Ba-alloyed SrTiO3 perovskite with 4 Ba on the Sr sublattice per 8 formula units, one quasi-random cell, (111) film at +2% biaxial strain, space group Cc by DD-PBE0 on r²SCAN+rVV10 geometries (remark: not checked against measurements; for one orientation of the dopants) → calculated band gap 3.8 eV
3-layer stack of InSe in AbbA BaaB AbbA stacking, sites lettered from the bottom, anions in capitals by HSE06 on r²SCAN+rVV10 geometries (remark: not checked against measurements) → calculated band gap 1.7 eV
HfO2 (Pca2₁) doped with Ce at 3.12% of the cation sublattice, stress-free, one quasi-random Hf31CeO64 cell, uniform polarization reversal with the polar and spacer layers swapping roles by HSE06 on r²SCAN+rVV10 geometries (remark: another path to the same state is lower) → calculated band gap (at the transition state) 4.2 eV
a (001) superlattice of anatase TiO2 and SiO2, 3 and 1 cation planes in turn, stress-free, space group C2 by HSE06 on r²SCAN+rVV10 geometries (remark: not checked against measurements) → calculated band gap 3.7 eV
tetragonal (P42/nmc) Hf0.5Zr0.5O2 with Sn on 6.25% of the cation sites and uncompensated vacancies on 3.12% of the O sites, stress-free, one quasi-random Hf15Zr15Sn2O62 cell by DFT-PBEsol (remark: not checked against measurements) → calculated band gap (counting any defect levels) 2.8 eV
Hf0.5Zr0.5O2 (Pca2₁) doped with Ce at 18.8% of the cation sublattice, stress-free, one quasi-random Hf13Zr13Ce6O64 cell by HSE06 on r²SCAN+rVV10 geometries (remark: not checked against measurements) → calculated band gap (counting any defect levels) 3.8 eV
(Zn, Hf)-codoped w-GaN with Zn on 8.33% and Hf on 8.33% of cation sites, stress-free, one quasi-random Ga40Zn4Hf4N48 cell by hybrid DFT (HSE06) (remark: this method missed its lab check) → calculated band gap (counting any defect levels) 2.9 eV
zincblende ZnO with 75% Mg cation substitution, stress-free, one quasi-random Mg36Zn12O48 cell by r²SCAN+rVV10 (remark: the same calculation in HSE06 missed its lab check) → calculated band gap (counting any defect levels) 3.1 eV